Within DFT-LDA, tetragonal Sn7Ge (space group I-42m, No. 121) (remark: doubtful: it includes the strain energy of another functional's geometry) is found to have an energy of mixing from Sn and Ge in the I41/amd structure of 12.70 meV/atom.